Simulation summary

CCSD(T)//ωB97X-D3(BJ) predicts that the gas-phase ion-pair formation e⁻ + SbH2(NHMe) → SbH(NHMe)⁺ + H⁻ + e⁻ (remark: not checked against measurements) has a thermochemical onset at 0 K of 8.85 eV. rev-vdW-DF2//r²SCAN+rVV10 predicts that RuCp2 adsorbed on fluorinated α-Al2O3(0001), with 15.3 bridging F per nm² (coverage 0.73 per nm², intact) (remark: not checked against measurements) has a ΔE_ads (negative means binding) of -0.35 eV. rev-vdW-DF2 predicts that the CCHCH2CH(O)CHC + O → CCHCH(O)CH2CC + OH reaction with all species adsorbed on W(110) (remark: this method missed its lab check) has an E_TS − E_IS, with the reactants adsorbed separately as the initial state of 1.57 eV. TASK on r²SCAN+rVV10 geometries predicts that a ferroelectric Pca2_1 Hf0.5Zr0.5O2(001) film sandwiched between Mo(110) electrodes under short-circuit conditions (8 cation planes thick, ordered alloy, bcc Mo strained to fit the film, abrupt single-domain model, polarization counted from cubic fluorite, with W in place of all the outermost cations and 1 O added for each outermost cation at its top interface, polarized toward the top interface) (remark: the same calculation in HSE06 missed its lab check) has an electron barrier Φ_e at the interface with negative bound polarization charge of 1.99 eV, a φ_Bn at the interface where P points from the film into the electrode of 1.83 eV, a p-type Schottky barrier with polarisation pointing away from the interface of 3.36 eV and an E_F − E_V at the interface that the polarisation points towards of 3.51 eV.